tetragonal Cd2ZnTe3 [I-4m2] by HSE06@PBE => theoretical min. direct gap 1.383 eV